First-principles data

Compound & Symmetry & Case & Method & Result \\
\hline
Sc6SiSn2Te3 & C2/m & - & r²SCAN & formation energy -1.04 eV/atom \\
BGaP2 & P-4m2 & - & r²SCAN & lowest optical phonon at the zone centre (negative if imaginary) 183.0 cm⁻¹; mean lattice thermal conductivity at 300 K 81.43 W/(m K); lattice thermal conductivity across the c axis at 300 K 89.31 W/(m K); lattice thermal conductivity along the c axis at 300 K 65.68 W/(m K); mean lattice thermal conductivity at 300 K with a single isotope of each element 88.62 W/(m K) \\
ordered MgSe0.5Te0.5 & P3m1 & under biaxial strain of -1.5% in the (0001) plane & GW (G₀W₀@PBEsol) & theoretical smallest direct gap 2.981 eV \\
K2BaS2 & I4/mmm & - & r²SCAN0 & theoretical band gap 3.86 eV \\